Calculated properties

DFT (r2SCAN) gives ordered SnSe0.75S0.25 (space group Pm-3m, No. 221) (remark: doubtful: it includes the strain energy of another functional's geometry) an energy of mixing from SnSe and SnS in the Fm-3m structure of 9.865 meV/atom.
revPBE gives ordered SnSe0.5S0.5 (space group P4/mmm, No. 123) (remark: doubtful: the cell and its end members may not have kept one structure) an energy of mixing from SnSe and SnS in the Fm-3m structure of 16.27 meV/atom.
hybrid DFT (HSE06) predicts that ordered SnSe0.25S0.75 (space group Pm-3m, No. 221) (remark: doubtful: it includes the strain energy of another functional's geometry) has an energy of mixing from SnSe and SnS in the Fm-3m structure of 10.95 meV/atom.